DFT results

According to PET-MAD-S 1.6 (machine-learned potential), intermetallic WCu (space group P4/nmm, tetragonal) ((100) in-plane biaxial strain of -0.8%) has an energy difference ΔE with respect to the unstrained lattice of 1.688 meV/atom and an average of the two in-plane principal stresses (tension taken as positive) of -2.396 GPa.
At the r²SCAN level, AlPO4 (aluminum phosphate) (space group I-4, tetragonal) ((001) in-plane biaxial strain of +2%) shows a relative change in the (001) interplanar spacing of -0.844 %.